1. Ti4CuNiAl6 in P-3m1: EAM (force field) (remark: doubtful: it relaxed to a cell whose proportions differ from the given one's by over 8%) transverse elastic wave velocity in the polycrystal 2.367 km s⁻¹, θD from elastic constants 315.0 K
2. Ba2Pb2TaNb3O12 in I4mm: MACE-MPA-0 (machine-learned potential) transverse elastic wave velocity in the polycrystal 2.718 km s⁻¹, θD from elastic constants 376.0 K
3. Sr3Ca5Ni2S12 in R32: PET-OMat-S (machine-learned potential) transverse elastic wave velocity in the polycrystal 2.729 km s⁻¹, θD from elastic constants 322.2 K
4. RuCo6 in R-3: DFT-PBEsol transverse elastic wave velocity in the polycrystal 3.508 km s⁻¹, θD from elastic constants 526.2 K
5. TaMoRuCoRh4 in Amm2: MACE-MPA-0 (machine-learned potential) transverse elastic wave velocity in the polycrystal 3.252 km s⁻¹, θD from elastic constants 446.9 K
6. Mg2La8Ag4ZnCu in P2/m: DFT-PBEsol transverse elastic wave velocity in the polycrystal 1.300 km s⁻¹, θD from elastic constants 146.8 K
7. SrCaPdGa in Amm2: DFT-PBEsol transverse elastic wave velocity in the polycrystal 1.854 km s⁻¹, θD from elastic constants 206.4 K
8. CmCd3O4 in Pm-3m: DFT-HSE06 transverse elastic wave velocity in the polycrystal 2.304 km s⁻¹, θD from elastic constants 317.0 K
9. Ta3W3SiGe2 in P-6: PET-OMat-S (machine-learned potential) transverse elastic wave velocity in the polycrystal 2.700 km s⁻¹, θD from elastic constants 355.8 K
10. aluminum vanadate in Cmcm: DFT-PBEsol transverse elastic wave velocity in the polycrystal 4.392 km s⁻¹, θD from elastic constants 656.3 K
11. La2Pt8NiPd in P-6m2: DFT-r2SCAN transverse elastic wave velocity in the polycrystal 2.207 km s⁻¹, θD from elastic constants 279.9 K
12. Ba2MgCd in P4/mmm: BEEF-vdW transverse elastic wave velocity in the polycrystal 1.627 km s⁻¹, θD from elastic constants 156.6 K
13. Hf3TaPt4Si4 in Pm: PET-OMAD-S (machine-learned potential) transverse elastic wave velocity in the polycrystal 2.523 km s⁻¹, θD from elastic constants 336.2 K
14. HfGe2SiO8 in Immm: DFT-PBEsol transverse elastic wave velocity in the polycrystal 4.198 km s⁻¹, θD from elastic constants 649.8 K
15. Ru3OsTe4Se4 in C2/m: PET-MAD-S 1.6 (machine-learned potential) transverse elastic wave velocity in the polycrystal 2.936 km s⁻¹, θD from elastic constants 350.3 K
16. Mg2Y3ScPd6 in I4mm: DFT-r2SCAN transverse elastic wave velocity in the polycrystal 2.173 km s⁻¹, θD from elastic constants 272.2 K